Calculations on a (100)-oriented ZrCuSiAs surface (P4/nmm) (3.6 Å slab) with DFT (PBEsol) yield a workfunction of 4.8 eV.
With DFT (PBEsol), we obtain for a (111)-oriented Cu₂O surface (Pn3̄m) (9.7 Å slab) a surface formation energy of 0.9 J/m2.
Calculations on a film with its surfaces parallel to the (100) planes of TaAl₃ (roughly 8 Å in thickness, outermost Al sites occupied by Ni) with DFT (PBEsol) yield a DOS within ~0.2 eV of EF of 0.931 states/eV per atom.
With DFT (PBE), we obtain for a (100)-oriented Al₃As₂Sb surface (I4̄m2) (4.2 Å slab) an ionization potential (IP) of 5.1 eV.
Calculations on Al substituting for Ge (site 2 of 3) in Ge3Si3N8 (Pm) (1 in 6) with DFT (PBE) (remark: doubtful) yield a net spin magnetization integrated over the cell of 0.055 μB and a maximum site-projected spin moment of 0.100 μB.
Calculations on VPBr (P6₃mc) with DFT (LDA) (remark: doubtful) yield a DOS within ~0.4 eV of EF of 0.713 states/eV per atom and a spin polarization near EF of -1.77 %.
Calculations on a film with its surfaces parallel to the (101̄0) planes of CdTe (film thickness ~12 Å) with DFT (PBE) yield an EA of 3.8 eV.
Calculations on Ga2AlInAs2Sb2 (Pm) with DFT (PBEsol) yield an a-axis lattice constant of 7.334 Å, a cell length b of 4.242 Å, a unit-cell parameter c of 7.345 Å, a density ρ of 5.196 g/cm^3, an average nearest-neighbor distance of 2.522 Å and a lattice angle β of the conventional cell of 109.4 deg.
Calculations on TaWC (P3m1) with DFT (PBEsol) yield an a-axis lattice constant of 3.073 Å, a unit-cell parameter c of 4.739 Å, a density ρ of 16.14 g/cm^3, an average nearest-neighbor distance of 2.133 Å and a shortest interatomic distance of 2.118 Å.
With LAK, we obtain for a Ta-on-Hf substitution in Al₄Hf₂C₅ (C2/m) (1 in every 6 substituted) a DOS within ~0.4 eV of EF of 0.117 states/eV per atom.
Calculations on ordered Ta₁.₅Nb₀.₅C (P2/m) with DFT (PBEsol) yield a DOS within ~0.4 eV of EF of 0.332 states/eV per atom.
With DFT (PBE), we obtain for HfSc3N4 (Pm-3m) a DOS within ~0.4 eV of EF of 0.152 states/eV per atom.
Calculations on a neutral Ag vacancy in NaAg₂ (Fd3̄m) (24 atoms/cell) with PBE+D3(BJ) yield a DOS within ~0.4 eV of EF of 0.284 states/eV per atom.
With DFT (PBEsol), we obtain for a (101̄0)-oriented ScHf₂C₃ surface (P3̄m1) (5.7 Å slab) an average nearest-neighbor distance of 2.115 Å, a z_max − z_min of the slab's atomic positions of 4.242 Å and a shortest interatomic distance of 2.080 Å.
Calculations on a neutral O vacancy (site 1 of 4) in Ba₂LaCu₂TlO₇ (Pmm2) (26 atoms/cell) with DFT (PBEsol) yield a maximum atomic displacement in the host lattice of 0.107 Å.
Calculations on a (010)-oriented Y₂Sc₃N₅ surface (Immm) (4.7 Å slab) with DFT (PBEsol) yield an EA of 2.7 eV.
Calculations on YScGa₄N₆ (Cm) with DFT (PBEsol) yield a ΔEf of -0.9 eV/atom.
With revPBE+D3(BJ), we obtain for a freestanding sheet of BiTeI (P3m1) (1L nanosheet) (remark: doubtful) an EA of 3.7 eV.
With DFT (PBEsol), we obtain for a (101̄0)-oriented TaN surface (P6₃/mmc) (5.1 Å slab) a surface formation energy of 2.4 J/m2.
With PBEsol+D3(BJ), we obtain for a freestanding sheet of BiSbSe₃ (R3m) (3 layers thick) a theoretical direct gap Eg,dir of 0.231 eV.
Calculations on a (101̄0)-oriented wurtzite MgTe surface (15.8 Å slab) with PET-MAD-S 1.6 (machine-learned potential) yield a surface formation energy of 0.3 J/m2.
With DFT (PBEsol), we obtain for a (100)-oriented monoclinic InGaO₃ surface (19.1 Å slab) a theoretical energy gap of 1.7 eV. In experiments on bulk InGaO3 (β-Ga2O3 type, C2/m), the band gap is 3.3 eV (approximate).
Calculations on Ni₃Sn₂S₂ (R3̄m) with DFT (PBE) (remark: doubtful) yield a DOS within ~0.4 eV of EF of 0.484 states/eV per atom.
Calculations on zinc-blende GaN (F-43m) with HSE06@PBE yield a theoretical direct gap Eg,dir of 2.744 eV. In experiments on it, the band gap is 3.28 eV (zincblende, 0 K).
With PBE+D3(BJ), we obtain for HgPBr (Cm) (remark: without LO-TO splitting) a highest Γ-point phonon frequency of 332 cm-1.
Calculations on ordered GaP₀.₅Sb₀.₅ (P3m1) with SevenNet-0 (machine-learned potential) yield a ΔEf of -0.2 eV/atom.
With DFT (r2SCAN), we obtain for the (100) surface of RuCoGeSi (P21) (9.2 Å film) a DOS within ~0.2 eV of EF of 0.481 states/eV per atom, a spin polarization near EF of -2.06 % and a maximum site-projected spin moment of 0.718 μB.
With vdW-DF-C09, we obtain for a P-on-S substitution (site 1 of 3) in ordered MoS₁.₅Se₀.₅ (P3m1) (16.7% P substitution) (remark: doubtful) a net spin magnetization integrated over the cell of 0.160 μB and a maximum site-projected spin moment of 0.102 μB.
Calculations on Mg₄CoNi (C222) with EAM (force field) (remark: doubtful: it relaxed to a cell whose proportions differ from the given one's by over 8%) yield a bulk modulus B of 62 GPa.
With DFT (PBE), we obtain for a (110)-oriented Fe₂PtPd surface (Pmmm) (4.4 Å slab) a DOS within ~0.2 eV of EF of 0.869 states/eV per atom, a spin polarization near EF of -64.86 % and a maximum site-projected spin moment of 3.048 μB.
With rev-vdW-DF2, we obtain for a freestanding sheet of MoReS₄ (Pm) (2 layers thick) a DOS within ~0.2 eV of EF of 0.502 states/eV per atom.
Calculations on a neutral Si vacancy (site 1 of 4) in GeSi₄C (Imm2) (30 atoms per supercell, pure elements as reference) with DFT (PBE) yield a formation energy E_f of 1.3 eV.